Simulation summary

Calculations on a Ge dopant on a Ga site (Ge$_\text{Ga}$) in zinc-blende gallium(III) antimonide (No. 216) (charge +1) with HSE06 yield a nearest-neighbor Ge–Sb distance (4 Sb atoms) of 2.66 Å and a Ge–Sb stretching force constant for the 4 nearest Sb neighbors of 5.7 eV/Å².